Calculated properties

According to PBEsol on r²SCAN geometries, an N vacancy (in the electrode's outer plane against the amorphous HfO2; nearest its centre are Ti at 2.1 Å, Ti at 2.2 Å and Ti at 2.2 Å) in a stack of a-HfO₂/a-SiO₂ between TiN(001) electrodes with 1.7 extra O atoms per nm² (remark: atoms' shifts narrowly missed their lab check; one small model of the interface; the stack has a lower, rebuilt form) has a change in initial-state Ti 2p binding energy caused by the defect at one atom 2.1 Å from its centre of -0.13 eV, a change in Ti 2p binding energy on introducing the defect (initial-state model, single atom, lower in value of 2 kinds of site 2.2 Å from the defect centre) of -0.30 eV, a defect-induced ΔE_B(Ti 2p) (initial state, averaged over 2 atoms 2.2 Å from the defect center, higher of 2 distinct values there) of -0.23 eV, a change in initial-state Ti 2p binding energy caused by the defect at one atom 2.3 Å from its centre of -0.26 eV, a change in initial-state O 1s binding energy caused by the defect at one atom 2.8 Å from its centre of 0.15 eV and an initial-state ΔBE(N 1s) due to the defect (avg. of 3 atoms, lower ΔBE of 2 site types 2.9 Å from defect center) of 0.02 eV.